BiSnTaO6 in P-31c was studied in DFT (r2SCAN), where its mean electron effective mass equals 0.48 electron masses.

LaRbSe2 in R-3m, rhombohedral was studied in r2SCAN+rVV10, where its mean electron effective mass equals 0.65 electron masses.

Within DFT (r2SCAN), CaV2O6 in P-31m is found to have a mean electron effective mass of 3.20 electron masses.

SnRb2Br2Cl2 in I4/mmm, tetragonal was studied in r2SCAN+rVV10, where its mean electron effective mass equals 0.34 electron masses.

Within r2SCAN+rVV10, AuCeRbSe3 in Cmcm, orthorhombic is found to have a mean electron effective mass of 43.00 electron masses.

Within DFT (r2SCAN), lacunar spinel GeV4S8 is found to have a mean electron effective mass of 0.93 electron masses.

Within DFT (r2SCAN), thallium tetracyanoborate (TlBC4N4) in I41/a, tetragonal is found to have a mean electron effective mass of 2.90 electron masses.

Within r2SCAN+rVV10, CsCdInAs2 in C2/m is found to have a mean electron effective mass of 0.16 electron masses.

UCoKSe3 in Cmcm, orthorhombic was studied in r2SCAN+rVV10, where its mean electron effective mass equals 3.80 electron masses.

HgBrCl in P21/m, monoclinic was studied in r2SCAN+rVV10, where its mean electron effective mass equals 0.40 electron masses.

Within r2SCAN+rVV10, SbNSe in P21/c, monoclinic is found to have a mean electron effective mass of 0.75 electron masses.

Within r2SCAN+rVV10, rock-salt caesium bromide in Fm-3m, cubic is found to have a mean electron effective mass of 0.39 electron masses.